DFT results

At the r2SCAN level, ordered Hg0.25Zn0.75S (Pm, No. 6) (biaxial ε_∥ = +1%, (010) plane) shows a d_max from Zn to its first coordination shell of 2.386 angstrom and a lattice strain Δd/d_0 of the (010) planes of -0.883 %.
At the PBE level, Cd1 Mg2 O4 Zn1 (Pm, No. 6) (biaxial ε_∥ = -0.8%, (001) plane) shows a d_max from Zn to its first coordination shell of 2.044 angstrom and a lattice strain Δd/d_0 of the (001) planes of 0.828 %.
At the PBE level, Cd2ZnS3 (Imm2) (at 6 GPa) shows a d_max from Zn to its first coordination shell of 2.322 angstrom and a volume change of -8.145 %.
According to PBEsol, sanmartinite (ZnWO4) (uniaxial strain ∥ [100]: -0.75%) has a d_max from Zn to its first coordination shell of 2.185 angstrom and an average strain perpendicular to the loading direction of 0.246 %.
According to r2SCAN, Cd1 Mg1 Te4 Zn2 (Cm, No. 8) (biaxial ε_∥ = +1.5%, (001) plane) has a d_max from Zn to its first coordination shell of 2.689 angstrom and a lattice strain Δd/d_0 of the (001) planes of -1.517 %.
At the PBEsol level, CdZn4O5 (Cm) (+1.6% biaxial strain in the (001) plane) shows a d_max from Zn to its first coordination shell of 1.994 angstrom and a lattice strain Δd/d_0 of the (001) planes of -2.309 %.
According to PBE, Ge1 N2 Zn1 (P2_1/c, No. 14) (uniaxial strain ∥ [100]: +2%) has a d_max from Zn to its first coordination shell of 2.127 angstrom and an average strain perpendicular to the loading direction of -0.472 %.
According to PBEsol, ordered Mg0.5Zn0.5O (Pmmn, No. 59) (biaxial ε_∥ = +1%, (010) plane) has a d_max from Zn to its first coordination shell of 2.169 angstrom and a lattice strain Δd/d_0 of the (010) planes of -0.885 %.
At the PBEsol level, Mg2 O3 Zn1 (Immm, No. 71) shows a d_max from Zn to its first coordination shell of 2.143 angstrom.
At the LDA level, Cd1 O8 W2 Zn1 (P2, No. 3) (uniaxial strain ∥ [010]: -3%) shows a d_max from Zn to its first coordination shell of 2.174 angstrom and an average strain perpendicular to the loading direction of 1.010 %.
At the PBEsol level, ordered Mg0.25Zn0.75O (Amm2, No. 38) (uniaxial strain ∥ [100]: -2%) shows a d_max from Zn to its first coordination shell of 2.016 angstrom and an average strain perpendicular to the loading direction of 0.919 %.
At the r2SCAN level, Cd1 S1 Se4 Zn4 (Imm2, No. 44) shows a d_max from Zn to its first coordination shell of 2.468 angstrom.
According to PBE, Al6 N8 Si1 Zn1 (Pm, No. 6) (biaxial ε_∥ = +0.75%, (010) plane) has a d_max from Zn to its first coordination shell of 2.087 angstrom and a lattice strain Δd/d_0 of the (010) planes of -0.455 %.
According to PBEsol, MnZnS2 (Cm) (-2% biaxial strain in the (010) plane) has a d_max from Zn to its first coordination shell of 2.314 angstrom and a lattice strain Δd/d_0 of the (010) planes of 1.962 %.
According to PBEsol, Cd2 Te3 Zn1 (Imm2, No. 44) (uniaxial strain ∥ [001]: -0.75%) has a d_max from Zn to its first coordination shell of 2.659 angstrom and an average strain perpendicular to the loading direction of 0.296 %.
At the PBE level, ordered Cd0.25Zn0.75O (Cm, No. 8) (external pressure of 8 GPa) shows a d_max from Zn to its first coordination shell of 2.012 angstrom and a volume change of -5.928 %.
According to PBEsol, MgZnSi2N4 (P21) (-0.75% biaxial strain in the (001) plane) has a d_max from Zn to its first coordination shell of 2.060 angstrom and a lattice strain Δd/d_0 of the (001) planes of 0.610 %.
At the LDA level, Be1 Cd4 Te8 Zn3 (Pm, No. 6) (biaxial ε_∥ = -1%, (100) plane) shows a d_max from Zn to its first coordination shell of 2.652 angstrom and a lattice strain Δd/d_0 of the (100) planes of 0.899 %.
According to PBEsol, Cd1 Mg2 S4 Zn1 (Pm, No. 6) (biaxial ε_∥ = +0.75%, (010) plane) has a d_max from Zn to its first coordination shell of 2.374 angstrom and a lattice strain Δd/d_0 of the (010) planes of -0.685 %.
According to PBE, Cd1 Mg1 Se4 Zn2 (Pm, No. 6) (biaxial ε_∥ = -0.8%, (001) plane) has a d_max from Zn to its first coordination shell of 2.537 angstrom and a lattice strain Δd/d_0 of the (001) planes of 0.759 %.
According to PBEsol, Au1 Ni5 Zn6 (Pmmm, No. 47) (biaxial ε_∥ = +2%, (100) plane) has a d_max from Zn to its first coordination shell of 2.950 angstrom and a lattice strain Δd/d_0 of the (100) planes of -3.047 %.
At the PBE level, Cd2 Mg1 O6 Zn3 (C222, No. 21) shows a d_max from Zn to its first coordination shell of 2.030 angstrom.
At the r2SCAN level, Ag3 Ge2 Zn3 (Pmm2, No. 25) (biaxial ε_∥ = +0.8%, (001) plane) shows a d_max from Zn to its first coordination shell of 2.931 angstrom and a lattice strain Δd/d_0 of the (001) planes of -1.115 %.
According to r2SCAN, Cs2ZnBr4 (Pnma) (+0.5% uniaxial strain along [010]) has a d_max from Zn to its first coordination shell of 2.414 angstrom.
At the PBEsol level, Zn3STe2 (C222) (+1.2% biaxial strain in the (001) plane) shows a d_max from Zn to its first coordination shell of 2.626 angstrom and a lattice strain Δd/d_0 of the (001) planes of -1.395 %.
At the PBE level, Pb6CdZnSe8 (P2/m) (+1.5% biaxial strain in the (001) plane) shows a d_max from Zn to its first coordination shell of 2.455 angstrom and a lattice strain Δd/d_0 of the (001) planes of -0.807 %.
According to PBEsol, Pb1 S2 Zn1 (Cm, No. 8) (biaxial ε_∥ = +1.5%, (010) plane) has a d_max from Zn to its first coordination shell of 2.264 angstrom and a lattice strain Δd/d_0 of the (010) planes of -0.551 %.
At the PBE level, Ni2 Pd1 Sb4 Zn1 (P2/m, No. 10) (biaxial ε_∥ = -3%, (100) plane) shows a d_max from Zn to its first coordination shell of 2.830 angstrom and a lattice strain Δd/d_0 of the (100) planes of 3.090 %.